Simulation summary

| Formula | System | Functional | Remark | Result |
|---|---|---|---|---|
| amorphous SiO2 with 4.1 OH per nm² | reaction Ru(dmbd)(CO)3 → Ru(dmbd)(CO)2* + CO (Ru(dmbd)(CO)3 = tricarbonyl(2,3-dimethylbutadiene)ruthenium) at a full inhibitor layer of butylphosphonic acid (bound by BuPO3H2 + OH* → PC4H10O3* + H2O; 3.4 per nm²), 1.45 nm² cell | optB88-vdW//r2SCAN+rVV10 | not checked against measurements; from a constrained structure, not a true saddle; one patch of a glass that a learned potential made; the slab has a lower form | transition-state energy (relative to the separated reactants) 4.33 eV; activation barrier (from the adsorbed state) 5.34 eV |
| clean Ru(0001) | reaction RuCp2 → C10H9Ru* + H* (by C-H scission; RuCp2 = bis(cyclopentadienyl)ruthenium) at a full inhibitor layer of acetylacetone (enol) (bound by Hacac → C5H7O2* + ½ H2; 2.5 per nm²), 1.57 nm² supercell | rev-vdW-DF2//r2SCAN+rVV10 | not checked against measurements; the inhibitors move aside, over an unknown barrier | transition-state energy (relative to the separated reactants) 0.78 eV; activation barrier (from the adsorbed state) 1.49 eV; shift of the transition-state energy by the inhibitor (inhibited less uninhibited surface, each at its best site) 2.50 eV; reaction energy (from the separated reactants to the adsorbed products) 0.47 eV |
| amorphous HfO2 with 6.7 OH per nm² | reaction O-H* + HfCl4 → O-HfCl3* + HCl at a full inhibitor layer of iodoethane (bound by EtI → C2H5* + I*; 1.7 per nm²), less one molecule per cell,, 1.19 nm² cell | ωB97M-V//r2SCAN+rVV10 | not checked against measurements; one patch of a glass that a learned potential made | transition-state energy (relative to the separated reactants) -0.99 eV; activation barrier (from the adsorbed state) 1.67 eV; shift of the transition-state energy by the inhibitor (inhibited less uninhibited surface, each at its best site) 0.61 eV; reaction energy (from the separated reactants to the adsorbed products) -1.73 eV; reaction energy (from the separated reactants to the separated products) -1.19 eV |
| bare W(110) | reaction Hf(NEtMe)4 → C12H31HfN4* + H* (by C-H scission; Hf(NEtMe)4 = tetrakis(ethylmethylamido)hafnium) at a full inhibitor layer of acetylacetone (enol) (bound by Hacac → C5H7O2* + ½ H2; 2.7 per nm²), 1.48 nm² cell | optB88-vdW//r2SCAN+rVV10 | not checked against measurements | transition-state energy (relative to the separated reactants) 1.14 eV; activation barrier (from the adsorbed state) 2.23 eV; shift of the transition-state energy by the inhibitor (inhibited less uninhibited surface, each at its best site) 3.86 eV |